{"formula": "non-crystalline InGaZnO4", "case": "O atom (bonded to 2 Ga and 1 Zn at 1.84 to 1.95 Å), defect-free, quenched sample 6", "xc": "r²SCAN", "remark": "such values missed their lab check; a learned potential made the glass", "quadrupole coupling C_Q of ¹⁷O [MHz]": 3.73, "field-gradient asymmetry η": 0.66}
{"formula": "a-In-Ga-O (cation ratio In:Ga = 3:1)", "case": "O atom (bonded to 1 In and 2 Ga; 3.13 Å from the defect) at an O vacancy (charge +2; the missing O was bonded to 2 In and 1 Ga; nearest metals In at 2.5 Å, In at 2.6 Å, Ga at 2.9 Å, Ga at 3.1 Å and In at 3.5 Å)", "xc": "r²SCAN", "remark": "such values missed their lab check; a learned potential made the glass", "quadrupole coupling C_Q of ¹⁷O [MHz]": 5.07, "field-gradient asymmetry η": 0.35}
{"formula": "a-In-Zn-O (cation ratio In:Zn = 1:2)", "case": "O atom (bonded to 2 In and 2 Zn at 2.02 to 2.14 Å), defect-free, quenched sample 1", "xc": "r2SCAN with semicore states", "remark": "such values missed their lab check; a learned potential made the glass", "quadrupole coupling C_Q of ¹⁷O [MHz]": -1.82}
{"formula": "a-Ga-Zn-O (cation ratio Ga:Zn = 2:1)", "case": "O atom (bonded to 2 Ga and 1 Zn; 2.73 Å from the defect) at an O vacancy holding one H (charge +1; as H on metal; the missing O was bonded to 3 Ga; nearest metals Ga at 1.9 Å, Ga at 2.4 Å, Ga at 2.6 Å, Ga at 3.0 Å and Zn at 3.3 Å)", "xc": "LAK on r2SCAN geometries", "remark": "such values missed their lab check; a learned potential made the glass; includes a lasting rearrangement of the glass", "quadrupole coupling C_Q of ¹⁷O [MHz]": 5.14}
{"formula": "a-In–Ga–Zn–O with cation ratio In:Ga:Zn = 10:1:1", "case": "O atom (bonded to 4 In; 2.74 Å from the defect) (the lower in coupling of 2 such) at an O vacancy holding one H (charge +1; as H on metal; the missing O was bonded to 4 In; nearest metals In at 2.2 Å, In at 2.2 Å, In at 2.3 Å, In at 2.3 Å and In at 3.4 Å)", "xc": "LAK on r2SCAN geometries", "remark": "such values missed their lab check; a learned potential made the glass", "quadrupole coupling C_Q of ¹⁷O [MHz]": -1.36}
{"formula": "non-crystalline In2O3", "case": "O atom (bonded to 4 In; 2.84 Å from the defect) at an O vacancy holding one H (charge +1; as H on metal; the missing O was bonded to 4 In; nearest metals In at 2.0 Å, In at 2.5 Å, In at 2.6 Å, In at 3.0 Å and In at 3.7 Å)", "xc": "HSE06 on r2SCAN geometries", "remark": "such values missed their lab check; a learned potential made the glass", "quadrupole coupling C_Q of ¹⁷O [MHz]": 2.44}
{"formula": "amorphous In-Ga oxide (In:Ga = 1:5)", "case": "O atom (bonded to 3 Ga; 2.83 Å from the defect) at an O vacancy holding one H (charge -1; as H on metal; the missing O was bonded to 3 Ga; nearest metals Ga at 1.8 Å, Ga at 1.9 Å, Ga at 2.2 Å, Ga at 3.3 Å and Ga at 3.9 Å)", "xc": "LAK on r2SCAN geometries", "remark": "such values missed their lab check; a learned potential made the glass; metals trap two of the electrons, and in HSE06 such forms are almost never as stable as charge +1", "quadrupole coupling C_Q of ¹⁷O [MHz]": 4.01}
{"formula": "amorphous In-Ga-Zn oxide (In:Ga:Zn = 1:2:1)", "case": "O atom (bonded to 3 Ga; 2.44 Å from the defect) at interstitial H (charge -1; as H on metal; nearest metals Zn at 1.5 Å, Ga at 2.1 Å, In at 3.3 Å, Zn at 3.4 Å and Ga at 3.5 Å)", "xc": "r²SCAN", "remark": "such values missed their lab check; a learned potential made the glass; usually not the lowest form at this charge; includes a lasting rearrangement of the glass", "quadrupole coupling C_Q of ¹⁷O [MHz]": 7.01, "field-gradient asymmetry η": 0.10}